First-principles data

The reaction RuCpEt(CO)2 → Ru(C5H5)Et(CO)* + CO* (RuCpEt(CO)2 = dicarbonyl(cyclopentadienyl)(ethyl)ruthenium) at a full inhibitor layer of acetylacetone (enol) (bound by Hacac → C5H7O2* + ½ H2; 2.5 per nm²) on bare (0001) face of ruthenium (1.57 nm² cell) was studied in optB88-vdW//r2SCAN+rVV10 (remark: not checked against measurements; from a constrained structure, not a true saddle; the inhibitors move aside, over an unknown barrier), where its energy of the transition state with respect to the separated reactants equals 0.59 eV, its activation energy from the adsorbed state equals 1.53 eV and its inhibitor-induced shift in transition-state energy (inhibited minus uninhibited surface, each at its best site) equals 3.15 eV.
Within optB88-vdW//r2SCAN+rVV10, the reaction O-H* + Ru(chd)(CO)3 → O-Ru(CO)3(chd·H)* (Ru(chd)(CO)3 = tricarbonyl(1,3-cyclohexadiene)ruthenium) at a full inhibitor layer of bis(dimethylamino)dimethylsilane (bound by SiMe2(NMe2)2 + H* → SiC4H12N* + C2H7N; 2.1 per nm²) on amorphous SiO2 with 4.1 OH per nm² (1.45 nm² cell) (remark: not checked against measurements; from a constrained structure, not a true saddle; one patch of a glass that a learned potential made; the slab has a lower form) is found to have an energy of the transition state with respect to the separated reactants of 3.55 eV, an activation energy from the adsorbed state of 4.54 eV and an inhibitor-induced shift in transition-state energy (inhibited minus uninhibited surface, each at its best site) of 3.89 eV.
Within rev-vdW-DF2//r2SCAN+rVV10, the reaction Mo(MeCp)(CO)2(NO) → O* + C8H7MoNO2* (Mo(MeCp)(CO)2(NO) = dicarbonyl(methylcyclopentadienyl)(nitrosyl)molybdenum) at a full inhibitor layer of acetylacetone (enol) (bound by Hacac → C5H7O2* + ½ H2; 2.7 per nm²), less one molecule per cell, on bare W(110) (1.48 nm² cell) (remark: not checked against measurements; from a constrained structure, not a true saddle) is found to have an energy of the transition state with respect to the separated reactants of -6.02 eV.
The reaction Si-Si + NH3 → Si-NH2 + H-Si of one molecule with one Si-Si bond in a-Si:H supercell of composition H12Si108 (hydrogen atomic fraction 10%) (at one 2.49 Å bond picked for a low transition state, with the attacked Si bonded to 4 Si, and the leaving Si to 4 Si at angles of 82°, 111° and 132° to the bond) was studied in PBE0-D3(BJ) on r2SCAN+rVV10 geometries (remark: barely checked against measurements; a learned potential made the glass; some cells of the glass have a lower form; probably about 0.2 eV too low, to judge by coupled cluster on molecules; the highest of 2 saddles), where its E(TS) − E(free molecule) − E(empty glass) equals 0.47 eV.
The reaction Mo(CO)6 → Mo(CO)5* + CO at a full inhibitor layer of HCOOH (bound by HCOOH + NH2* → CHO2* + NH3; 4.3 per nm²) on amorphous Si3N4 with surface densities of 4.3 NH2 and 4.3 NH per nm² (1.16 nm² cell) was studied in optB88-vdW//r2SCAN+rVV10 (remark: not checked against measurements; an unconfirmed saddle; its edge-sharing tetrahedra may be unusually reactive; one patch of a glass that a learned potential made; the slab has a lower form), where its energy of the transition state with respect to the separated reactants equals 0.59 eV, its activation energy from the adsorbed state equals 1.30 eV and its inhibitor-induced shift in transition-state energy (inhibited minus uninhibited surface, each at its best site) equals 0.16 eV.
The reaction Si-CH3 + H2 → Si-H + CH4 of one molecule with one Si-CH3 bond in OSG network (SiCOH) of composition Si27C18O45H54 with 1.5 silicon atoms per CH3 group (at one 1.84 Å bond picked for a low product, with the attacked Si bonded to 3 O and 1 C, and the leaving C to 3 H and 1 Si at angles of 107°, 112° and 113° to the bond) was studied in r2SCAN+rVV10 (remark: barely checked against measurements; the glass is a bond-switching model; other bonds change too; probably about 0.2 eV too low, to judge by coupled cluster on molecules), where its E(TS) − E(free molecule) − E(empty glass) equals 2.98 eV and its reaction barrier measured from the molecule's most stable state beside the bond equals 2.97 eV.
Within r2SCAN+rVV10, the reaction AlEt3 → C6H14Al* + H* (by C-H scission; AlEt3 = triethylaluminium) at a full inhibitor layer of butanethiol (bound by BuSH → C4H9S* + ½ H2; 5.9 per nm²), less one molecule per cell, on bare Mo(110) (1.54 nm² cell) (remark: not checked against measurements; an unconfirmed saddle; the inhibitors move aside, over an unknown barrier; the top may be a constrained point on the way into the layer) is found to have an energy of the transition state with respect to the separated reactants of 1.12 eV, an activation energy from the adsorbed state of 1.64 eV and an inhibitor-induced shift in transition-state energy (inhibited minus uninhibited surface, each at its best site) of 3.29 eV.
Within optB88-vdW//r2SCAN+rVV10, the reaction MoCp2H2 → C10H11Mo* + H* (by C-H scission, with the H going to the surface's N; MoCp2H2 = bis(cyclopentadienyl)dihydridomolybdenum) on TiN (100), bare (1.16 nm² cell) (remark: r2SCAN+rVV10 missed its lab check on barriers; a higher saddle may lie on the way; crowded by its periodic images) is found to have an energy of the transition state with respect to the separated reactants of -0.72 eV.
Within PBE0-D3(BJ) on r2SCAN+rVV10 geometries, the reaction Si-CH3 + H2O → Si-OH + CH4 of one molecule with one Si-CH3 bond in organosilica glass (SiCOH) with equimolar CH3 and Si (model composition Si22C22O33H66) (at one 1.84 Å bond picked as typical, with the attacked Si bonded to 3 O and 1 C, and the leaving C to 3 H and 1 Si at angles of 111°, 111° and 111° to the bond) (remark: barely checked against measurements; the glass is a bond-switching model; probably about 0.2 eV too low, to judge by coupled cluster on molecules) is found to have an E(TS) − E(free molecule) − E(empty glass) of 1.93 eV and a reaction barrier measured from the molecule's most stable state beside the bond of 2.44 eV.
Within ωB97M-V//r2SCAN+rVV10, the reaction O-H* + HfCl4 → O-HfCl3* + HCl at a full inhibitor layer of butylphosphonic acid (bound by BuPO3H2 + OH* → PC4H10O3* + H2O; 3.3 per nm²), less one molecule per cell, on amorphous HfO2 with 6.7×10¹⁴ OH/cm² (1.19 nm² cell) (remark: not checked against measurements; an unconfirmed saddle; one patch of a glass that a learned potential made) is found to have an energy of the transition state with respect to the separated reactants of -1.88 eV, an activation energy from the adsorbed state of 0.20 eV and an inhibitor-induced shift in transition-state energy (inhibited minus uninhibited surface, each at its best site) of -0.28 eV.
The reaction O-H* + Ru(tmm)(CO)3 → O-Ru(CO)3(tmm·H)* (Ru(tmm)(CO)3 = tricarbonyl(trimethylenemethane)ruthenium) at a full inhibitor layer of ethanol (bound by EtOH + OH* → C2H5O* + H2O; 5.4 per nm²), less one molecule per cell, on amorphous Al2O3 with 7.2×10¹⁴ OH/cm² (1.11 nm² cell) was studied in r2SCAN+rVV10 (remark: not checked against measurements; one patch of a glass that a learned potential made; the slab has a lower form), where its energy of the transition state with respect to the separated reactants equals 2.24 eV, its activation energy from the adsorbed state equals 2.99 eV, its inhibitor-induced shift in transition-state energy (inhibited minus uninhibited surface, each at its best site) equals 1.77 eV and its energy change of reaction from isolated reactants to adsorbed products equals 1.64 eV.
Within rev-vdW-DF2//r2SCAN+rVV10, the reaction [C5H7O2]* + Zr(NMe2)4 → NMe2* + [C5H7O2]Zr(NMe2)3* (Zr(NMe2)4 = tetrakis(dimethylamido)zirconium) at a full inhibitor layer of acetylacetone (enol) (bound by Hacac → C5H7O2* + ½ H2; 2.7 per nm²), less one molecule per cell, on bare (111) face of copper (1.48 nm² cell) (remark: not checked against measurements; from a constrained structure, not a true saddle) is found to have an energy of the transition state with respect to the separated reactants of -1.20 eV.
Within r2SCAN on r2SCAN+rVV10 geometries, the reaction Si-N + HF → Si-F + H-N of one molecule with one Si-N bond in Si4O5N2 in non-crystalline form (at one 1.62 Å bond picked for a low transition state, with the attacked Si bonded to 4 N, and the leaving N to 2 Si at an angle of 142° to the bond) (remark: barely checked against measurements; a learned potential made the glass; probably about 0.2 eV too low, to judge by coupled cluster on molecules; the attacked bond doesn't fully break) is found to have an E(TS) − E(free molecule) − E(empty glass) of -0.18 eV and a reaction barrier measured from the molecule's most stable state beside the bond of 0.24 eV.
Within r2SCAN+rVV10, the reaction MoCl5 → MoCl4* + Cl* at a full inhibitor layer of butanethiol (bound by BuSH + OH* → C4H9S* + H2O; 2.7 per nm²) on amorphous TiO2 with 4.1 OH per nm² (1.46 nm² cell) (remark: not checked against measurements; from a constrained structure, not a true saddle; one patch of a glass that a learned potential made) is found to have an energy of the transition state with respect to the separated reactants of -0.67 eV, an activation energy from the adsorbed state of 0.95 eV and an inhibitor-induced shift in transition-state energy (inhibited minus uninhibited surface, each at its best site) of 0.74 eV.
Within RPBE//r2SCAN+rVV10, the ligand transfer O* + SOCl2 → O-SOCl* + Cl*, which hands Cl to a top Cu atom (originally bonded to 1 O) on bare Cu2O(111) (1.24 nm² cell) (remark: not checked against measurements; a higher saddle may lie on the way; a lower path may exist; the path was followed in a higher electronic state; the saddle covers only a later part of the step; the saddle may be that of another motion) is found to have an E_TS − E_separated reactants of -0.51 eV.
The reaction As-Se + H2O → As-OH + H-Se of one molecule with one As-Se bond in As2Se3 in non-crystalline form (at one 2.4 Å bond picked as typical, with the attacked As bonded to 3 Se, and the leaving Se to 1 Se and 1 As at an angle of 97° to the bond) was studied in r2SCAN+rVV10 (remark: barely checked against measurements; a learned potential made the glass; probably about 0.2 eV too low, to judge by coupled cluster on molecules), where its E(TS) − E(free molecule) − E(empty glass) equals 1.22 eV and its reaction barrier measured from the molecule's most stable state beside the bond equals 1.75 eV.